First-principles data

Zr-site Ir in amorphous ZrB2, sample mean, one value per site; RPBE on r²SCAN geometries (remark: not checked against measurements; a learned potential made the glass; some hops don't start from their lowest state; some hops differ from the host atom's; sites were chosen for an easy hop of the host's atom); binding energy to a neighbouring Zr vacancy (positive if they attract) 0.18 eV; activation energy of the vacancy hop relative to Zr's own (barrier difference less binding) -0.19 eV
the gas-phase ion-pair formation e⁻ + MoH(CO)4 → MoH(CO)3⁻ + CO⁺ + e⁻; r²SCAN-D4//ωB97X-D3(BJ) (remark: not checked against measurements); thermochemical threshold energy at 0 K 12.51 eV
an adlayer of NO on Si-terminated tetragonal MoSi2(112), 1.24 nm² cell; RPBE//rev-vdW-DF2 (remark: not checked against measurements; the surface itself rearranges; at best metastable in rev-vdW-DF2; a forced packing, past saturation); mean adsorption energy per adsorbate (negative if bound) (10.5 per nm²) -1.27 eV
free-standing (100) slab of polar orthorhombic (Pca21) HfO2 with 7 cation layers, without surface passivation, polar axis along [001]; HSE06 on r²SCAN+rVV10 geometries (remark: not checked against measurements; the k-mesh can miss a band edge); ionisation energy (mean of both faces) 8.39 eV; electron affinity (mean of both faces) 2.98 eV; theoretical band gap (counting any surface states) 5.42 eV
alpha-Si3N4, calcium-on-silicon substitution (Ca_Si), 6c Wyckoff site, 4 N neighbors, mean distance 1.74 Å; DD-RSH-CAM; zero phonon line (electron capture at charge -1) 3.73 eV; relaxation energy (electron capture at charge -1) 1.04 eV; mean phonon energy (electron capture at charge -1) 92 meV; lower bound on the Huang Rhys factor (electron capture at charge -1) 11.3; classical barrier to nonradiative capture (electron capture at charge -1) 1.75 eV; emission peak if radiative (electron capture at charge -1) 2.69 eV
α-cristobalite SiO2(101) with 4.9 single silanols per nm², surface O atom (bonded to H and Si, and to Hf of the adsorbate; level with the adsorbate-free surface's top heavy atom) beside the adsorbed product of the step O-Hf(NEtMe)3* → O-Hf(NEtMe)(NMeCHMe)* + HNEtMe (earlier: Hf(NEtMe)4 binds at O-H and loses NEtMe as HNEtMe), coverage 0.61 per nm²; r²SCAN+rVV10 (remark: the product may have lower forms); bond length O-H 0.97 Å; bond length O-Si 1.67 Å; bond length O-Hf (to the adsorbate) 2.26 Å
InGaZnO4 quenched into the amorphous state at 3 K ps⁻¹, O atom (bonded to 1 In, 1 Ga and 1 Zn; 3.66 Å from the defect) at interstitial H (charge -1; as H on metal; nearest metals In at 1.8 Å, Ga at 2.7 Å, Zn at 2.9 Å, Ga at 2.9 Å and In at 2.9 Å); DFT (r2SCAN) (remark: such values missed their lab check; a learned potential made the glass; usually not the lowest form at this charge; includes a lasting rearrangement of the glass); quadrupole coupling C_Q of ¹⁷O 5.73 MHz; field-gradient asymmetry η 0.34
2×1-reconstructed Ge(001), otherwise H-terminated, reaction SiH2* → Si* + H2(g) (elimination from an adsorbed fragment; the group's H leaves with one of its own H atoms) bridging neighbouring atoms of two dimers in one row (Ge and Ge), 2.56 nm² slab cell; transition-state theory on ωB97M-V//r²SCAN+rVV10 (remark: not checked against measurements); log10 of the rate constant of crossing the barrier in s⁻¹ (300 °C) -4.2; log10 of the rate constant of crossing the barrier in s⁻¹ (400 °C) -1.5; log10 of the rate constant of crossing the barrier in s⁻¹ (500 °C) 0.5
Ru adatom on B-precovered Ru(0001) (23.6 B/nm²), simulation cell of 1.02 nm² in the surface plane; rev-vdW-DF2 (remark: the layer has a lower arrangement that the search missed; the search may have missed a lower arrangement of the layer); net Bader charge on the adsorbate 0.20 e; work function change on adsorption -0.25 eV; highest harmonic wavenumber of the adsorbate 217 cm-1
4H-SiC, hydrogen–nitrogen complex (H_i–N_i), 4H polytype, charge state +1, S = 1/2, approximately Cs symmetry; hybrid DFT (HSE06); net spin on all the C atoms 0.37 electrons; net spin on all the H atoms 0.01 electrons; net spin on all the N atoms 0.47 electrons; net spin on all the Si atoms 0.16 electrons
an isolated pair of neutral B and Tc atoms, lowest electronic state found, head-on collision, by centre-of-mass energy; scalar-relativistic MP2 (remark: not checked against measurements); distance of closest approach (at 1 eV) 1.321 Å; distance of closest approach (at 3 eV) 1.273 Å; distance of closest approach (at 10 eV) 1.162 Å; distance of closest approach (at 30 eV) 1.005 Å; distance of closest approach (at 100 eV) 0.784 Å; distance of closest approach (at 300 eV) 0.578 Å
gaseous FeBr(CO)3, name: bromotricarbonyliron; ωB97M-V//ωB97X-D3(BJ) (remark: a ground state's spin is unsure); Fe 3d share of the orbital emptied by vertical ionization 76 %; C 2p share of the orbital emptied by vertical ionization 8 %; O 2p share of the orbital emptied by vertical ionization 8 %; Br 4p share of the orbital emptied by vertical ionization 7 %; root-mean-square radius of the orbital emptied by vertical ionization 1.4 Å
gaseous [VH4]2; ωB97M(2)//PBE0-D3(BJ) (remark: a species has a lower, rearranged form); energy of the broken-symmetry singlet relative to the triplet 44.0 kJ/mol
B20 RhGe [No. 198], r2SCAN-relaxed structure; r²SCAN with spin–orbit coupling + Boltzmann transport with a constant mean free path (remark: the same calculation in r2SCAN missed its lab check; the mean Hall coefficient's sign depends on the scattering that is assumed); ordinary weak-field Hall coefficient at 295 K (negative if electron-like) 21.0 ×10⁻¹⁰ m³/C
diamond cubic Si, sulfur–nitrogen complex (S_Si–N_i), charge +1, Cs symmetry, local vibrational mode: the 3rd highest of 3, mostly of atoms other than the defect's N and S; DFT (r2SCAN); harmonic wavenumber 603 cm-1; harmonic wavenumber (64-site cell, one k-point) 605 cm-1; harmonic wavenumber (¹⁵N in place of ¹⁴N at the defect's N) 601 cm-1; harmonic wavenumber (³⁰Si in place of ²⁸Si at a Si 1.76 Å from the defect's N) 592 cm-1
pristine Pt(111), reaction RuCp2 → Ru(C5H5)* + C5H5* (RuCp2 = bis(cyclopentadienyl)ruthenium), lateral cell area: 1.07 nm²; RPBE//r²SCAN+rVV10 (remark: r2SCAN+rVV10 missed its lab check on barriers; a higher saddle may lie on the way; its electronic state is in doubt); transition-state energy (relative to the separated reactants) 0.73 eV